Simulation summary

Calculations on NaCu₂CmF₈ [I422, no. 97] with r²SCAN yield a size of the spin moment per copper atom with spin-orbit interaction included of 0.75 Bohr magnetons, a size of the spin moment μS per curium atom with spin-orbit interaction included of 6.26 Bohr magnetons and a net spin magnetic moment including spin–orbit interaction of 4.84 μB per formula unit.
With r²SCAN, we obtain for Bi₂CuNi [P-3m1, no. 164] a formation energy per atom of 0.06 eV/atom.
With r²SCAN, we obtain for RuNb₄ [C2/m, no. 12] a Drude plasma frequency of 5.88 eV, an RMS Fermi velocity of 5.63 ×10⁵ m/s, an interconnect figure of merit ρλ of 8.71 ×10⁻¹⁶ Ω m², a lowest Drude plasma frequency of 5.33 eV, a largest principal plasma frequency of 6.37 eV and a resistivity × MFP along the best axis of 7.32 ×10⁻¹⁶ Ω m².
With r²SCAN, we obtain for Fe₉ZrY₂ [R-3m, no. 166] (remark: metallic, and in good metals electrons carry most of the heat) a K/G of 2.12, a compressional wave velocity of 5.20 km/s, a transverse elastic wave velocity vt of 2.80 km/s, an average sound velocity of 3.12 km/s, a Debye temp. of 375 K and a minimum lattice contribution to the thermal conductivity of 0.98 W/m-K.
Calculations on ZnPd₄La₂P₃ [P-4m2, no. 115] with r²SCAN yield a Drude plasma frequency of 3.72 eV, an RMS Fermi velocity of 4.61 ×10⁵ m/s, an interconnect figure of merit ρλ of 17.2 ×10⁻¹⁶ Ω m², a lowest Drude plasma frequency of 2.75 eV, a largest principal plasma frequency of 4.12 eV and a resistivity × MFP along the best axis of 13.9 ×10⁻¹⁶ Ω m².
With r²SCAN, we obtain for Ga₈Co₄Sr [I4/mmm, no. 139] a Drude plasma frequency of 3.86 eV, an RMS Fermi velocity of 4.59 ×10⁵ m/s, an interconnect figure of merit ρλ of 18.1 ×10⁻¹⁶ Ω m², a lowest Drude plasma frequency of 3.65 eV, a largest principal plasma frequency of 3.97 eV and a resistivity × MFP along the best axis of 17.9 ×10⁻¹⁶ Ω m².
With r²SCAN + spin-orbit coupling, we obtain for ThBaNa₂F₈ [C2, no. 5] a r2SCAN gap with SOC of 7.47 eV.
Calculations on PtPd₂Ba₆ [Pnnm, no. 58] with r²SCAN yield a Drude plasma frequency of 1.67 eV, an RMS Fermi velocity of 3.39 ×10⁵ m/s, an interconnect figure of merit ρλ of 64.6 ×10⁻¹⁶ Ω m², a lowest Drude plasma frequency of 1.56 eV, a largest principal plasma frequency of 1.85 eV and a resistivity × MFP along the best axis of 58.3 ×10⁻¹⁶ Ω m².